DFT results

Q: What does HSE06 on r2SCAN+rVV10 geometries give for a free-standing (110) film of 3 cation layers cut from polar orthorhombic (Pca21) ZrO2 (polar axis c, bare) (remark: not checked against measurements; the film left that phase as it relaxed, and what it became depends on the search; the k-mesh can miss a band edge)?
A: The IP (average of both sides) is 7.70 eV, the EA (average of both surfaces) is 2.78 eV and the computed band-gap energy (counting any surface states) is 4.92 eV.

Task: estimate the one-shot HSE06 on r2SCAN+rVV10 orbitals and geometries result for a substrate-free Hf0.5Zr0.5O2 film 8 cation layers thick, cut parallel to the (011) plane of the monoclinic P21/c crystal (Hf and Zr in alternate planes, with 3 × (O replaced by NH) on each face per 38 Å² cell) (remark: not checked against measurements; sensitive to the arrangement of H; the k-mesh can miss a band edge).
Answer: ionisation energy on the higher-vacuum-level side 5.96 eV, ionization energy of the surface with the lower vacuum level 5.93 eV, electron affinity referenced to the higher of the slab's two vacuum levels 1.19 eV, EA (lower-vacuum-level face) 1.16 eV and computed band-gap energy (counting any surface states) 4.77 eV